reaction HCOOH* → HCO* + OH* on Ru(0001) precovered with 1.3 hfac per nm², 1.59 nm² cell, hfac: hexafluoroacetylacetonate / rev-vdW-DF2 / C–O distance in the transition state, breaking bond: 2.03 Å / absolute value of the transition-state imaginary frequency, frozen slab: 255 cm⁻¹ / net adsorbate charge at the transition state from Bader analysis: -0.65 e / ZPVE correction to the forward barrier height: -0.09 eV
CH3C(CH)O_ads → CH3CCH_ads + O_ads on aluminum-terminated NiAl(100) / rev-vdW-DF2 (remark: the surface itself rearranges) / C–O distance in the transition state, breaking bond: 1.85 Å / absolute value of the transition-state imaginary frequency, frozen slab: 282 cm⁻¹ / net adsorbate charge at the transition state from Bader analysis: -3.03 e / ZPVE correction to the forward barrier height: -0.07 eV